{"formula": "gas-phase dissociative electron attachment e⁻ + TeMe(vinyl) → TeMe⁻ + C2H3", "xc": "ωB97M-V//ωB97X-D3(BJ)", "remark": "not checked against measurements", "0 K thermochemical limit for the reaction [eV]": 0.97}
{"formula": "the gas-phase dissociative electron attachment e⁻ + WH → W⁻ + H", "xc": "r2SCAN-D4//ωB97X-D3(BJ)", "remark": "not checked against measurements", "0 K thermochemical limit for the reaction [eV]": 2.11}
{"formula": "gas-phase dissociative ionization e⁻ + RhMe → Rh⁺ + CH3 + 2 e⁻", "xc": "B2GP-PLYP-D3(BJ)//ωB97X-D3(BJ)", "remark": "not checked against measurements; a ground state's spin is unsure; an atom's spin-orbit lowering may be too small", "0 K thermochemical limit for the reaction [eV]": 9.72}
{"formula": "gas-phase ion-pair formation e⁻ + ZnMe(OSiMe3) → ZnMe⁺ + OSiMe3⁻ + e⁻", "xc": "ωB97M-V//ωB97X-D3(BJ)", "remark": "not checked against measurements", "0 K thermochemical limit for the reaction [eV]": 8.95}
{"formula": "gas-phase dissociative electron attachment e⁻ + GaH2(OiPr) → GaH2⁻ + OiPr", "xc": "B2GP-PLYP-D3(BJ)//ωB97X-D3(BJ)", "remark": "not checked against measurements", "0 K thermochemical limit for the reaction [eV]": 3.11}
{"formula": "the gas-phase dissociative ionization e⁻ + SiHI2 → SiHI⁺ + I + 2 e⁻", "xc": "r2SCAN-D4//ωB97X-D3(BJ)", "remark": "not checked against measurements", "0 K thermochemical limit for the reaction [eV]": 10.76}
{"formula": "the gas-phase dissociative ionization e⁻ + Ta(CH2Ph)Cl4 → TaCl4 + CH2Ph⁺ + 2 e⁻", "xc": "B2GP-PLYP-D3(BJ)//ωB97X-D3(BJ)", "remark": "not checked against measurements", "0 K thermochemical limit for the reaction [eV]": 9.40}
{"formula": "reaction IrH(CO)2(g) + e⁻ → Ir(CO)2⁺(g) + H(g) + 2e⁻", "xc": "ωB97M-V//ωB97X-D3(BJ)", "remark": "not checked against measurements; a ground state's spin is unsure", "0 K thermochemical limit for the reaction [eV]": 11.14}
{"formula": "the gas-phase dissociative ionization e⁻ + ZnCl2(C2H4) → ZnCl(C2H4) + Cl⁺ + 2 e⁻", "xc": "ωB97M-V//ωB97X-D3(BJ)", "remark": "not checked against measurements", "0 K thermochemical limit for the reaction [eV]": 17.27}
{"formula": "gas-phase dissociative ionization e⁻ + Ta(NtBu)F3 → TaF3⁺ + NtBu + 2 e⁻", "xc": "PBE0-D3(BJ)//ωB97X-D3(BJ)", "remark": "not checked against measurements", "0 K thermochemical limit for the reaction [eV]": 13.97}
{"formula": "Ir⁺ + NO + 2e⁻ product channel in the electron ionization of gas-phase Ir(NO)", "xc": "r2SCAN-D4//ωB97X-D3(BJ)", "remark": "not checked against measurements; includes a large, rough spin-orbit shift; a ground state's spin is unsure", "0 K thermochemical limit for the reaction [eV]": 12.02}
{"formula": "gas-phase dissociative ionization e⁻ + SbMe2(SMe) → SbMe2⁺ + SMe + 2 e⁻", "xc": "ωB97M-V//ωB97X-D3(BJ)", "remark": "not checked against measurements", "0 K thermochemical limit for the reaction [eV]": 9.99}
{"formula": "dissociative electron capture by gaseous IrO2I to give IrOI⁻ and atomic oxygen", "xc": "B2GP-PLYP-D3(BJ)//ωB97X-D3(BJ)", "remark": "not checked against measurements; a ground state's spin is unsure; spin-contaminated", "0 K thermochemical limit for the reaction [eV]": 3.02}
{"formula": "the gas-phase dissociative ionization e⁻ + GaH2(SiMe3) → GaH2⁺ + SiMe3 + 2 e⁻", "xc": "B2GP-PLYP-D3(BJ)//ωB97X-D3(BJ)", "remark": "not checked against measurements", "0 K thermochemical limit for the reaction [eV]": 9.92}
{"formula": "the gas-phase dissociative electron attachment e⁻ + GaHMeCl → GaHMe + Cl⁻", "xc": "CCSD(T)//ωB97X-D3(BJ)", "remark": "not checked against measurements", "0 K thermochemical limit for the reaction [eV]": 1.13}
{"formula": "electron-induced heterolytic cleavage BiI2 → BiI⁺ + I⁻ in the gas phase", "xc": "B2GP-PLYP-D3(BJ)//ωB97X-D3(BJ)", "remark": "not checked against measurements", "0 K thermochemical limit for the reaction [eV]": 6.59}